## low-density amorphous SiO2 network, one H2 molecule, at the limiting aperture of a single model cell, centered 3.24 Å from the closest atom of the undeformed glass, with a nearest contact of 2.95 Å from diffusant H to network O
transition-state theory on r2SCAN+rVV10 results
remark: not checked against measurements; the glass is a bond-switching model; may be far too high, as there is hardly a barrier; the top is approximate, as no saddle converged; uncertain by an order of magnitude or more; a real film may be far more permeable
log₁₀[P/(mol m⁻¹ s⁻¹ Pa⁻¹)] (that cell, dilute gas, 25 °C): -11.0
log₁₀[P/(mol m⁻¹ s⁻¹ Pa⁻¹)] (that cell, dilute gas, 200 °C): -11.0
log₁₀[P/(mol m⁻¹ s⁻¹ Pa⁻¹)] (that cell, dilute gas, 400 °C): -11.0
log₁₀[P/(mol m⁻¹ s⁻¹ Pa⁻¹)] (that cell, dilute gas, 900 °C): -10.8